Computed values

Within r2SCAN meta-GGA, hexagonal Pb3InZr5 (space group P6_3/mcm, #193) is found to have a crystal density of 9.59 g/cm^3, an E_compound − E_competing phases of -17 meV atom⁻¹, a cohesive energy (E_coh) of 4.78 eV atom⁻¹ and a density of states at the Fermi level of 0.58 per eV per atom. monoclinic Cr2MgO7 (space group C2, #5) was studied in r2SCAN+U, where its net spin moment equals 0.00 μB per atom.